Calculated properties

According to hybrid DFT (HSE06), MgInF₆ (Fm3̄m, No. 225) has a maximum absolute site-projected moment within F spheres of 0.17 μ_B.
According to hybrid DFT (HSE06), Rb₄NaCe₃Se₈ (R3̄m, No. 166) has a maximum absolute site-projected moment within Ce spheres of 1.00 μ_B.
At the hybrid DFT (HSE06) level, Cu₃NiF₆ (P1̄, No. 2) shows a maximum absolute site-projected moment within Ni spheres of 1.79 μ_B and a maximum absolute site-projected moment within Cu spheres of 0.44 μ_B.
At the hybrid DFT (HSE06) level, SmVO3 (P21/c) (remark: 4f moments left out) shows a maximum absolute site-projected moment within V spheres of 1.50 μ_B.
According to hybrid DFT (HSE06), Sr₃Mn₄O₁₂ (P3̄m1, No. 164) has a maximum absolute site-projected moment within Mn spheres of 2.69 μ_B and a maximum absolute site-projected moment within O spheres of 0.66 μ_B.
According to hybrid DFT (HSE06), NiScS₂ (P3m1, No. 156) has a maximum absolute site-projected moment within Ni spheres of 0.95 μ_B.
At the hybrid DFT (HSE06) level, KCl2F8 (I422) shows a maximum absolute site-projected moment within Cl spheres of 0.17 μ_B.
According to hybrid DFT (HSE06), Cs₂Ce₂ScS₆ (C2/m, No. 12) has a maximum absolute site-projected moment within Ce spheres of 0.99 μ_B.